crystal, case, theory, remark, isotropic ¹¹⁵In hyperfine coupling [MHz], principal ¹¹⁵In hyperfine value (smallest in size) [MHz], principal ¹¹⁵In hyperfine value (middle in size) [MHz], principal ¹¹⁵In hyperfine value (largest in size) [MHz]
"a-InGaZnO4 (low density, 5.53 g/cc)", "In atom (neighbours O at 2.03, 2.10, 2.12, 2.15 and 2.21 Å; nearest metal Ga at 2.91 Å; 3.0 Å from the defect) at an O vacancy (charge +1; the missing O was bonded to 3 In and 1 Ga; nearest metals Ga at 2.2 Å, In at 2.3 Å, In at 2.4 Å, In at 2.8 Å and In at 3.0 Å)", DFT (r2SCAN), not checked against measurements; a learned potential made the glass; this method's Ga and In couplings were 30 to 70% too small in two measured radicals; the isotropic part lacks core polarization; this form is never the stable one in HSE06, -27.1, -26.6, -26.9, -27.7